[DFT (r2SCAN)] monoclinic zirconium dioxide (P21/c), substitutional Ga impurity at the Zr site adjacent to a substitutional C impurity at the O site (Ga_Zr–C_O), charge-state-specific ground-state geometry (remark: not checked against measurements): relaxation volume in charge state +2 with the Fermi level at the valence band maximum = 1.3 Å3, defect relaxation volume in charge state +2 at EF = E_CBM = 1.5 Å3
[RPBE] Mn at the coincidence interface of Ru(0001) with Ti(0001), one solute atom per 1.01 nm², matched at 16:13 surface cells, rotated by 13.9°, Ti strained by 2.2% and 2.2% (remark: the same calculation in r2SCAN missed its lab check; an idealized interface, with no sites tried inside the Ti; the conductor would break within itself first): Rice-Wang embrittlement energy per solute atom, signed negative for embrittlers and positive for cohesion enhancers, solute ending up on the Ru fracture surface = -0.27 eV
[hybrid DFT (HSE06)] cubic boron nitride (BN) (F-43m), substitutional S impurity at the N site adjacent to a substitutional O impurity at the N site (S_N–O_N), charge-state-specific ground-state geometry (remark: the pair may not be bound; not checked against measurements): Fermi level above EV at which the stable charge state changes between +2 and 0, for a hydrostatic volume change of -1.5% = 4.444 eV, Fermi level above EV at which the stable charge state changes between +2 and 0, for a hydrostatic volume change of +1.5% = 4.341 eV, charge transition level ε(+2/0) relative to the VBM at -2% biaxial strain in the (001) plane, most favorable defect orientation = 4.187 eV, charge transition level ε(+2/0) relative to the VBM at +2% biaxial strain in the (001) plane, most favorable defect orientation = 4.007 eV, thermodynamic transition level (+2/0) relative to the valence band maximum, uniaxial stress along [110] giving -1% strain, energetically preferred orientation = 4.314 eV, thermodynamic transition level (+2/0) relative to the valence band maximum, uniaxial stress along [110] giving +1% strain, energetically preferred orientation = 4.224 eV
[RPBE] face-centered cubic cobalt, substitutional Sn dopant (Sn_Co) (remark: this method missed its lab check): ΔE^f (hydrostatic, ΔV/V0 = -1.5%) = 163 meV, ΔE^f (hydrostatic, ΔV/V0 = +1.5%) = -156 meV, formation energy relative to the unstrained crystal at -2% biaxial strain in the (111) plane = 328 meV, formation energy relative to the unstrained crystal at +2% biaxial strain in the (111) plane = -289 meV, strain-induced shift in formation energy, uniaxial stress along [100], ε = -1% = 29 meV, strain-induced shift in formation energy, uniaxial stress along [100], ε = +1% = -28 meV
[rev-vdW-DF2] SiH2Cl2 adsorbed on Si-terminated tetragonal WSi2(112) precovered with 8.0 Cl per nm², 1.24 nm² cell (remark: the surface itself rearranges; the layer rearranges into a lower form than its reference; the layer has a lower arrangement that the search missed; may include a further rebuilding of the surface): intra-adsorbate Cl–Si bond length = 2.06 angstrom, intra-adsorbate Si–H bond length = 1.48 angstrom
[DFT (r2SCAN)] Ru (Fm-3m), in shear on (111) along [11-2], other stresses relaxed: volumetric strain at a shear strain of 1.4% = 0.0 %, volumetric strain at a shear strain of 3.5% = 0.0 %, volumetric strain at a shear strain of 7% = 0.2 %
[DD-r2SCAN] gallium antimonide (GaSb), substitutional Cr impurity at the Ga site (Cr_Ga), spin state with total moment 3 μB for defect charge 0 and 4 μB for defect charge -1 (remark: may be a broken-symmetry spin state; such barriers missed their lab check, and real ones can be far lower): electron capture barrier from Marcus theory (initial charge state 0) = 0.30 eV, Marcus-theory energy barrier to hole capture, initial charge -1 = 0.23 eV
[TASK] an N vacancy near the interface of Al2SiO5 on GaN(0001), 6.2 Å into the GaN from interface 2, the N face, (000-1), of GaN against Al2SiO5, at a site bonded to 4 Ga (remark: one site in one model; the same calculation in HSE06 missed its lab check): +1/0 CTL relative to the GaN VBM = 2.54 eV, 0/-1 CTL relative to the GaN VBM = 2.60 eV
[r2SCAN+rVV10] wurtzite Al0.67Sc0.33N(0001) capacitor with Ru(0001) electrodes under short-circuit boundary conditions, 8 cation planes thick, ordered alloy with zigzag chains of the rarer cation, hcp Ru strained to fit the film, abrupt single-domain model, with 1/3 N removed for each outermost cation at its top interface, polarized toward the top interface, at the interface that the polarization points toward (remark: not checked against measurements): Al(film)–Ru(electrode) contacts per unit interface area = 21.7 per nm², closest Al(film)···Ru(electrode) contact = 2.43 angstrom, mean separation of film Al and electrode Ru atoms in contact across the interface = 2.79 angstrom, Sc(film)–Ru(electrode) contacts per unit interface area = 15.7 per nm², closest Sc(film)···Ru(electrode) contact = 2.56 angstrom, mean separation of film Sc and electrode Ru atoms in contact across the interface = 3.18 angstrom
[hybrid DFT (HSE06)] interstitial Na near the interface of SiO2 on Si3N4, 4.8 Å into the amorphous Si3N4 from interface 2, bonded to 1 H + 3 N at charge +1, Fermi level at the VBM of amorphous Si3N4, against bcc Na (remark: one site in one model; a hybrid's energy for a metal is a doubtful reference; not checked against measurements): ΔHf (q = +1) = -3.62 eV
[rev-vdW-DF2] B adsorbed on Ir(100), 1.7 × 10¹⁴ B atoms/cm², lowest-energy position (remark: this method missed its lab check on pure metals; the real surface reconstructs, unlike this one): boron adsorption energy ΔE_ads referenced to BH3(g) − 3/2 H2(g) (negative values are exothermic) = -2.47 eV
[HSE06 on r2SCAN geometries] amorphous ternary oxide containing gallium and zinc in a mole ratio of 2 to 1, 24 Zn atoms, sample 6, generated by quenching, no defect introduced (remark: such values missed their lab check; a learned potential made the glass): mean absolute ⁶⁷Zn quadrupolar coupling constant C_Q over all sites = 25.3 MHz, magnitude of the ⁶⁷Zn quadrupole coupling constant C_Q averaged over the 20 atoms with 4 O nearest neighbors = 23.8 MHz, magnitude of the ⁶⁷Zn quadrupole coupling constant C_Q averaged over the 3 atoms with 5 O nearest neighbors = 23.9 MHz